Calculated properties

Within r2SCAN, an O vacancy near the interface of SiO2 on Si0.75Ge0.25(110) at the in-plane lattice constant of Si (0.3 Å deep in the a-SiO2 layer measured from interface 1, bonded to 2 Si) (remark: one site in one model; includes a wider rearrangement of the stack; the same calculation in HSE06 missed its lab check) is found to have a disproportionation energy U_eff for 2 D^q → D^(q+1) + D^(q−1), q = 0 of 4.24 eV and a disproportionation energy U_eff for 2 D^q → D^(q+1) + D^(q−1), q = -1 of -1.50 eV.

the polar Pca2₁ phase of Hf0.5Zr0.5O2 with 3.12 cat.% Mg and 6.25 cat.% Ta (zero stress, single Zr15Hf14Ta2MgO64 SQS, single domain, axis 1 ∥ long axis, axis 3 ∥ P (fluorite reference)) was studied in r2SCAN+rVV10, where its clamped-ion e33 equals 0.63 C/m², its e33 − e33^(0), with e33^(0) the clamped-ion term equals -2.16 C/m² and its unrelaxed-ion elastic constant C33 equals 441 GPa.

the reaction CH3CH2OH* → CH3CH2O* + H* on Ir(111) precovered with 1.9 (MeCp) per nm² (1.61 nm² cell) was studied in RPBE//rev-vdW-DF2 (remark: not checked against measurements), where its surface reaction energy ΔE, each adsorbate in its own cell equals 0.16 eV.

Within DD-PBE0 on HSE06 geometries, a hydrogen–zirconium defect pair (H_i–Zr_Al) in wurtzite aluminum nitride (charge -1, spin 1/2, about Cs symmetry, nucleus: N with 3 Al at 1.84 to 1.85 Å and 1 Zr at 2.20 Å, 2.2 Å from the atom with the most spin) is found to have a ¹⁴N Fermi contact hyperfine constant of -1.28 MHz, an axial part b of the ¹⁴N hyperfine interaction (A∥ = a_iso + 2b) of 1.47 MHz, an e²Qq/h (¹⁴N) of -0.92 MHz and a Voronoi spin population of the atom of 0.044 electrons.

Within HSE06//r2SCAN+rVV10, silicon (110), monolayer hydrogen-terminated (one H per top Si atom), after 7.2 H per nm² are replaced by iodine (periodic surface cell, 1.25 nm² in area) (remark: a rebuilt layer, which a real surface needn't reach; r2SCAN+rVV10 missed its lab check on level shifts) is found to have a ΔE_vac vs. the unmodified surface (referenced to the potential deep in the slab) of 0.58 eV.

the reaction Si2Cl6* → 2 SiCl3* on Si-terminated tetragonal MoSi2(112) precovered with 3.2 PF3 per nm² (slab area 1.24 × 10⁻¹⁴ cm² per cell) was studied in harmonic transition-state theory on RPBE//rev-vdW-DF2 (remark: a lower path may have been missed; only an estimate, as no saddle converged; may be too fast, as any rise to the separated fragments isn't counted), where its log10 of the unblocked reaction probability per gas-surface encounter at 300 °C (no blocking by the layer) equals -25.5.

the product complex of the gas-phase protolysis Ni(CH2CHCH2)Cp + CH3SH → Ni(CH2CHCH2)(CH3S) + CpH (multiplicity: singlet) was studied in ωB97X-D3(BJ), where its H–C distance (bond formed in the reaction) equals 1.10 Å and its Mayer bond order of the H–C bond formed in the reaction equals 0.91.

Within r2SCAN, an additional platinum atom in the amorphous Ru72B28 matrix (initially placed in the largest voids and relaxed, averaged over sites) (remark: a learned potential made the glass) is found to have a net atomic charge of Pt from Bader analysis, saddle point of the easiest hop of -0.54 e, a V_Bader(Pt) at the lowest-barrier saddle point of 16.1 Å^3, a magnetic moment of Pt at the saddle point of the lowest-barrier hop of 0 μB and a distance between Pt and the closest neighboring atom at the saddle point of the lowest-barrier jump of 2.17 Å.

A surface Hf atom (bonded to 4 O and 2 F, and to N of the adsorbate; 0.9 Å below the adsorbate-free surface's top heavy atom) beside intact adsorbed SiMe3(NMe2) on fluorinated monoclinic HfO2(001), with 7.6 bridging F per nm² (coverage 0.95 per nm²) was studied in PBEsol ΔSCF on r2SCAN+rVV10 geometries (remark: its lab check passed, but had no case like this; one of several forms of this termination; the surface is metastable, as it has a lower form; less sure for a transition metal in a compound), where its Hf 4f7/2 chemical shift referenced to the substrate's own Hf 4f7/2 line equals 0.09 eV.

solid In(iPr-guan)2Cl (molecular crystal, space group P21/c, Z = 4 in the primitive cell, hypothetical structure based on the Al analogue) was studied in rev-vdW-DF2 (remark: this method missed its lab check on differences between like compounds; this functional's sublimation energies depend on the pseudopotentials), where its static sublimation energy without vibrational contributions equals 138.8 kJ/mol, its molar enthalpy of sublimation at T = 298 K, taken as the electronic sublimation energy minus 2RT equals 133.9 kJ/mol, its energy required to separate the crystal into isolated molecules frozen at their crystal geometry equals 149.2 kJ/mol and its intramolecular energy change on going from the crystal conformation to the relaxed gas-phase conformation equals -10.4 kJ/mol.

Within HSE06, an oxygen–tin defect pair (O_i–Sn_Ga) in β-gallium oxide (charge 0, spin 1/2, on the Ga site with 6 O at a mean 2.00 Å, about C1 symmetry, nucleus: Ga with 5 O at 1.83 to 2.22 Å, 2.22 Å from the atom with the most spin) (remark: this charge is never the stable one; the isotropic part lacks core polarization) is found to have a ⁶⁹Ga isotropic hyperfine coupling of -66.7 MHz and an anisotropic part (A∥ − a_iso)/2 of the ⁶⁹Ga hyperfine interaction of -1.68 MHz.

An ordered monolayer of the thiol C11H22S (R-SH → RS* + ½ H2, R = undec-10-enyl) on (100) face of bare copper (3.94 × 10¹⁴ molecules/cm², 1 per cell) was studied in rev-vdW-DF2 (remark: not checked against measurements; without the metal adatoms that real thiolates bind), where its grafting energy per molecule from the vapour onto the ungrafted surface (favourable when negative) equals -2.27 eV and its areal reaction energy ΔE/A (uncoated surface and gas as reference, ΔE < 0 favorable) equals -8.9 eV/nm².

Within harmonic transition-state theory on RPBE//rev-vdW-DF2, the Co(CO)3(NO)* → Co(CO)2(NO)* + CO* step on Si-terminated CoSi2(111) already holding 3.6 CO* per nm² (slab area 1.12 × 10⁻¹⁴ cm² per cell) (remark: may be too fast, as any rise to the separated fragments isn't counted; the reactant is unbound in this method, so this means little) is found to have a log10 k_f(200 °C) in s⁻¹ of 8.4, a log10 k_f(300 °C) in s⁻¹ of 9.2 and a log10 k_f(400 °C) in s⁻¹ of 9.8.

Within PBEsol, S diffusion along the Σ9 (114)[1-10] symmetric tilt grain boundary in bcc Mo (remark: the same calculation in r2SCAN missed its lab check) is found to have an E_seg relative to the most stable bulk Mo site (negative = bound) of -2.54 eV.

Within rev-vdW-DF2, CH3 on Co/Si-terminated CoSi(100) at an initial Co adatom coverage of 20.5 × 10¹⁴ cm⁻² (slab area 1.17 × 10⁻¹⁴ cm² per cell) (remark: this method missed its lab check on clean surfaces) is found to have a surface binding energy of the adsorbate, E_b (negative if bound) of -2.34 eV and a change in adsorbate binding energy from the clean surface (positive = weakened, negative = strengthened) of -0.04 eV.

Within harmonic transition-state theory on RPBE//rev-vdW-DF2, SiCl2F* dissociation to SiCl2* + F* on the Ti5Si3(0001) surface exposing both Si and Ti (remark: the program warned about an electronic state; the barrier may be too low, as DFT didn't follow the whole path) is found to have a log10 k_f(200 °C) in s⁻¹ of 6.8, a log10 k_f(300 °C) in s⁻¹ of 7.9, a log10 k_f(400 °C) in s⁻¹ of 8.6 and a log10 of the reverse rate constant in s⁻¹ at 300 °C, per site at unit coverages of 0.2.